Computed values

Within PET-OMAD-S (machine-learned potential), the (001) B1 hafnium(IV) carbide surface (11.5 Å thick) is found to have a specific surface energy of 1.91 J/m^2. As measured, HfC (phase not stated) has a mean surface energy of 2.13 J/m² (1723 K, multiphase equilibrium). Within BLYP, the (111) NbCd3 surface [Pm-3m, cubic] (4.9 Å thick) (remark: doubtful: it includes the strain energy of another functional's geometry) is found to have a specific surface energy of 0.70 J/m^2. the (010) BeZn2S2Se surface [Imm2, orthorhombic] (22.2 Å thick) was studied in MACE-MPA-0 (machine-learned potential), where its specific surface energy equals 0.45 J/m^2. Within PBEsol, the (010) Ti2VCN2 surface [Immm, orthorhombic] (6.2 Å thick) is found to have a specific surface energy of 1.55 J/m^2. Within PBEsol, the (110) FeCo surface [Pm-3m, cubic] (7.9 Å thick) is found to have a specific surface energy of 2.64 J/m^2. the (010) FeCoB2 surface [Amm2, orthorhombic] (5.7 Å thick) was studied in SevenNet-0 (machine-learned potential), where its specific surface energy equals 2.51 J/m^2. Within LDA, the (001) B1 lead monosulfide surface (11.8 Å thick) is found to have a specific surface energy of 0.38 J/m^2. Within PET-OMat-S (machine-learned potential), the (100) TiNiSi2 surface [Pmn2_1, orthorhombic] (7.6 Å thick) is found to have a specific surface energy of 1.40 J/m^2. The (110) surface of CuZr2 [C2/m] (9.0 Å film) was studied in PBEsol, where its specific surface energy equals 1.91 J/m^2. The (010) surface of CoNiGeSi [P21/m] (4.9 Å film) was studied in SevenNet-l3i5 (machine-learned potential), where its specific surface energy equals 1.37 J/m^2. The (001) surface of ThGeO4 [I41/a] (14.3 Å film) was studied in PBEsol, where its specific surface energy equals 1.01 J/m^2. the (110) Heusler TiFe2Sn surface [Fm-3m, cubic] (6.3 Å thick) was studied in PBE (remark: doubtful: it includes the strain energy of another functional's geometry), where its specific surface energy equals 1.94 J/m^2. Within RPBE, the (11-20) Ti2CO surface [R-3m, rhombohedral] (9.0 Å thick) (remark: doubtful: it includes the strain energy of another functional's geometry) is found to have a specific surface energy of 2.48 J/m^2. Within SevenNet-l3i5 (machine-learned potential), the (100) GdCuAl3 surface [I4mm, tetragonal] (6.2 Å thick) is found to have a specific surface energy of 1.19 J/m^2. A (001) slab of niobium monohydride (NbH) [I4/mmm, tetragonal] (5.9 Å thick) was studied in PBE (remark: doubtful: it includes the strain energy of another functional's geometry), where its specific surface energy equals 2.39 J/m^2. the (001) NaMnF4 surface [P2_1/c, monoclinic] (8.4 Å thick) was studied in PBE, where its specific surface energy equals 0.24 J/m^2. Within PBE, the (100) PdNiGeSi surface [Pmn2_1, orthorhombic] (6.8 Å thick) (remark: doubtful: it includes the strain energy of another functional's geometry) is found to have a specific surface energy of 1.37 J/m^2. the (010) TiNbSi4 surface [P2_1/m, monoclinic] (7.1 Å thick) was studied in r2SCAN+rVV10 (remark: doubtful: it includes the strain energy of another functional's geometry), where its specific surface energy equals 1.75 J/m^2. Within SevenNet-l3i5 (machine-learned potential), the (010) TaNbO5 surface [Cm, monoclinic] (3.8 Å thick) is found to have a specific surface energy of 0.55 J/m^2. Within LDA, the (11-20) hexagonal magnesium diboride surface (7.6 Å thick) is found to have a specific surface energy of 2.79 J/m^2. Within RPBE, a (0001) slab of trisilver arsenide (Ag3As) [P6_3/mmc, hexagonal] (4.8 Å thick) (remark: doubtful: it includes the strain energy of another functional's geometry) is found to have a specific surface energy of 0.41 J/m^2. Within PET-OMat-S (machine-learned potential), the (001) Fe4Ni surface [I4/mmm, tetragonal] (14.2 Å thick) is found to have a specific surface energy of 2.56 J/m^2. Within LDA, the (100) VCoAg surface [Imm2, orthorhombic] (7.4 Å thick) (remark: doubtful: it includes the strain energy of another functional's geometry) is found to have a specific surface energy of 2.18 J/m^2. the (010) GaAlS3 surface [Cm, monoclinic] (7.2 Å thick) was studied in PBEsol, where its specific surface energy equals 0.38 J/m^2. The (100) surface of LaCuOSe [P4/nmm] (8.0 Å film) was studied in SevenNet-l3i5+D3(BJ) (machine-learned potential), where its specific surface energy equals 1.00 J/m^2. The (11-20) surface of Ce2NiSi3 [P-6m2] (4.0 Å film) was studied in MACE-MPA-0 (machine-learned potential), where its specific surface energy equals 1.25 J/m^2. The (110) surface of B2 TiZn [Pm-3m] (8.8 Å film) was studied in PBE (remark: doubtful: it includes the strain energy of another functional's geometry), where its specific surface energy equals 1.81 J/m^2. Within PBE, the (11-20) Li2CdZnP2 surface [R3m, rhombohedral] (6.3 Å thick) is found to have a specific surface energy of 0.57 J/m^2. the (100) ordered In0.5Ga0.5As surface [C2, monoclinic] (14.8 Å thick) was studied in PBEsol (remark: doubtful: it includes the strain energy of another functional's geometry), where its specific surface energy equals 0.61 J/m^2. the (001) MoRuNi surface [C2/m, monoclinic] (12.0 Å thick) was studied in r2SCAN+rVV10 (remark: doubtful: it includes the strain energy of another functional's geometry), where its specific surface energy equals 3.43 J/m^2. The (001) surface of stishovite (SiO2) [P42/mnm] (4.0 Å film) was studied in MACE-MPA-0 (machine-learned potential), where its specific surface energy equals 2.74 J/m^2. Experimentally, SiO2 (amorphous) has a mean surface energy of 0.27 J/m² (surface enthalpy). The (110) surface of RbBr [Pm-3m] (22.4 Å film) was studied in PBEsol (remark: doubtful: it includes the strain energy of another functional's geometry), where its specific surface energy equals 0.16 J/m^2.